DD-r2SCAN predicts that F_O-H_i in monoclinic hafnium oxide in P2_1/c, No. 14 (O site in a shell of 3 Hf, mean radius 2.08 Å, charge states +1 and 0 with net moments of 1 μB and 0 μB respectively, the +1 state being metastable) (remark: one charge is never the lowest (negative U); such values missed their lab check) has a vertical transition energy for radiative electron capture, initial charge state +1 of 1.55 eV and a vertical defect-to-conduction-band transition energy, initial charge 0 of 5.67 eV.